{"formula": "Ag at the bcc Mo Σ13 (510)[001] symmetric tilt boundary", "case": "A = 0.76 nm² per solute", "xc": "r²SCAN", "remark": "this method missed its lab check", "segregation energy at the preferred site with respect to the substitutional position in bulk Mo (negative = exothermic) [eV]": -1.19}